Simulation summary

| formula | space group | theory | result |
|---|---|---|---|
| BaNd2NiO5 | Immm | r2SCAN | mass density 7.03 g/cm^3; decomposition energy ΔEd (compound minus competing phases) -4 meV/atom |
| Ni2LaP2 | I4/mmm | r2SCAN | mass density 6.84 g/cm^3; decomposition energy ΔEd (compound minus competing phases) 21 meV/atom; cohesive energy Ec 5.05 eV per atom; N(EF) 0.39 per eV per atom |